First-principles data

At the DFT (PBE) level, Al3GaN4 (space group R-3m) shows a volume of 8.8 Å³/atom.